Formula & Symmetry & System & Theory & Remark & Result \\
\hline
high-temperature Ru$_{2}$Ge$_{3}$ & - & germanium-site iron (5-fold site), 1 out of 24 & DFT-PBEsol & - & substitution energy E$_{sub}$ 2.60 eV \\
SrNi3Ge2 & P63/mmc & - & DFT-PBEsol & - & V/N 16.3 Å3/atom \\
MoTaAs3 & C2/m & - & hybrid DFT (HSE06) & doubtful: it includes the strain energy of another functional's geometry & E$_{form}$ -0.37 eV/atom \\
ordered In$_{1.5}$Al$_{2.5}$N$_{3}$P & P3m1 & neutral aluminum vacancy (site 1 of 5), simulation box of 64 atoms & DFT (r2SCAN) & doubtful: the result may have an error that comes from the set-up or the analysis & avg. 1NN radial relaxation around the defect (+ outward, − inward) 0.303 angstrom \\
L12 VPd$_{3}$ & - & palladium-site beryllium, 1 out of 24 & DFT (r2SCAN) & - & unit-cell parameter a 3.869 angstrom; average distance from the dopant site to its 12 nearest neighbors 2.687 angstrom; change in cell volume per atom -0.990 % \\
half-Heusler HfRuSb & - & neutral antisite hafnium on the antimony sublattice, simulation box of 24 atoms & PBEsol+SOC & - & N(E) within ~0.4 eV of E$_{F}$ 0.841 states/eV per atom \\
W$_{3}$GeSi$_{5}$ & Fmm2 & silicon-site arsenic (next to 1 Ge, 4 Si and 5 W), 1 out of 15 & hybrid DFT (HSE06) & doubtful: it includes the strain energy of another functional's geometry & substitution energy E$_{sub}$ 1.25 eV \\
Ga$_{7}$P$_{3}$Sb$_{4}$ & Cm & gallium-site boron (site 1 of 7), 1 out of 21 & mBEEF & doubtful: it includes the strain energy of another functional's geometry & substitution energy E$_{sub}$ 1.10 eV \\
ordered Cd$_{0.5}$Zn$_{0.5}$Te(110) surface & Pmc2$_{1}$ & 7.7 Å slab & DFT (r2SCAN) & - & electron affinity 3.54 eV \\
RuNi$_{3}$InSi$_{7}$ & P1 & near configuration & DFT (r2SCAN) & - & N(E) within ~0.4 eV of E$_{F}$ 0.262 states/eV per atom \\
BiSbAs$_{2}$ & Pm & arsenic-site germanium (next to 2 Bi and 4 Sb), 1 out of 16 & PET-OMAD-S (machine-learned potential) & - & substitution energy E$_{sub}$ 0.26 eV \\
Au$_{3}$Sb$_{2}$(010) surface & Ibam & 17.0 Å slab & DFT (r2SCAN) & - & theoretical electronic band gap 0.00 eV \\
Ni7Sn & P-6m2 & neutral Ni vacancy (site 1 of 3), 24-atom cell & DFT-PBEsol & - & N(E) within ~0.4 eV of E$_{F}$ 1.391 states/eV per atom; spin polarisation in the vicinity of the Fermi level -38.87 %; M$_{tot}$ per cell 7.228 μB; maximum atom-resolved spin moment 0.622 μB \\
ordered HfS$_{0.25}$SeTe$_{0.75}$ & P1 & neutral selenium vacancy (site 2 of 4), simulation box of 24 atoms & r²SCAN+D3(BJ) & - & avg. 1NN radial relaxation around the defect (+ outward, − inward) 0.004 angstrom; displacement d$_{max}$ of the most displaced host atom 0.048 angstrom \\
LaRhAl5 & P4/mmm & - & DFT-PBEsol & - & N(E) within ~0.4 eV of E$_{F}$ 0.299 states/eV per atom \\
RaMg$_{2}$S$_{3}$ & Immm & - & r²SCAN+D4 & - & theoretical minimum direct energy gap 3.160 eV \\